Calculated properties

We ran GFN1-xTB (tight binding) on SiGe7 (Cm) (at 1 GPa) and found that its volume is 23.7 Å³ per atom.
We ran DFT-LDA on Sr2OSe (R-3m) and found that its mean electron effective mass is 0.43 electron masses.
When ScInGaN3 (#8) (+1.6% biaxial strain in the (100) plane) is calculated with PET-OMAD-S (machine-learned potential), the volume is 13.8 Å³ per atom.
When Li4AuCuSb2 (#160) (+3% biaxial strain in the (0001) plane) is calculated with GGA-PBEsol, the volume is 17.1 Å³ per atom.
When PdAuAgPb (#166) (at 5 GPa) is calculated with GGA-PBE, the density of states within about 0.2 eV of the Fermi level is 0.319 states/eV per atom.
When Zn2PH (#187) is calculated with DFT-LDA, the density of states within about 0.2 eV of the Fermi level is 0.083 states/eV per atom.
When MnFeNi2 (#47) is calculated with PET-OMat-S (machine-learned potential), the bulk modulus is 127 GPa.
When Heusler Co2MnSi (#225) is calculated with GGA-PBEsol, the lattice constant a is 5.560 Å, the density is 7.764 g/cm³, the mean distance to the nearest neighbour is 2.407 Å, the shortest distance from Si to its first shell of neighbours is 2.407 Å and the longest distance from Si to its first shell of neighbours is 2.407 Å. Experimentally, it has a = 5.67 Å (L21).